We ran PBEsol ΔSCF on r2SCAN+rVV10 geometries on a surface Hf atom (bonded to 6 O, and to N of the adsorbate; 1.5 Å below the adsorbate-free surface's top heavy atom; one of 2 alike) beside the adsorbed product of the step O-H* + W(NtBu)2(NMe2)2 → O-W(NtBu)2(NMe2)* + HNMe2 on hydroxylated m-HfO₂(1̄11) slab with 2.3 singly coordinated and 2.3 bridge-bonded OH groups per nm² of surface (coverage 0.76 per nm²) (remark: its lab check passed, but had no case like this; the product may have lower forms; less sure for a transition metal in a compound) and found that its Hf 4f7/2 binding energy shift relative to the substrate peak is 0.00 eV.
We ran r2SCAN ΔSCF on r2SCAN+rVV10 geometries on a surface N atom (bonded to H and Si, and to Si of the adsorbate; donating an H bond to N; level with the adsorbate-free surface's top heavy atom) beside the adsorbed product of the step N-H* + Si2Cl6 → N-Si(SiCl3)Cl2* + HCl (SiCl3 = trichlorosilyl) on NH₂-functionalized α-cristobalite SiO₂(101) (4.9 groups/nm²) (coverage 0.61 per nm²) (remark: its lab check passed, but had no case like this; one of several forms of this termination; the surface is metastable, as it has a lower form; the product may have lower forms) and found that its N 1s core-level binding energy (CLBE, from the surface's pre-adsorption vacuum level, aligned to one measured peak) is 402.69 eV.
When gaseous Te(NHMe)(NEtMe) (name: (ethylmethylamido)(methylamido)tellurium) is calculated with ωB97M-V//ωB97X-D3(BJ) (remark: not checked against measurements; the ion is at best metastable), the adiabatic ionization energy is 7.09 eV.
When SiHCl₂ adsorbed on the Si-terminated (112) surface of tetragonal WSi₂ precovered with Si at 14.5 nm⁻² (1.24 nm² cell) is calculated with optB88-vdW//rev-vdW-DF2 (remark: the same calculation in rev-vdW-DF2 missed its lab check on clean surfaces; an adsorbed state may be short-lived; the search may have missed a lower arrangement of the layer), the energy of formation from HCl(g), SiH₄(g) and H₂(g) is -2.79 eV and the adsorption energy difference from the bare surface (positive if weaker) is -0.03 eV.